We ran r2SCAN+rVV10 on a surface Hf atom (bonded to 6 O, and to O of the adsorbate; 1.2 Å below the adsorbate-free surface's top heavy atom) beside reacted H2O (split into OH (on Hf) and H (on O)) on bare monoclinic HfO2(-111) (coverage 0.76 per nm²) (remark: other products may be lower) and found that its minimum bond distance r_min(Hf–O) is 2.09 Å, its maximum Hf–O bond length is 2.32 Å and its Hf(surface)-O(adsorbate) bond distance is 2.03 Å.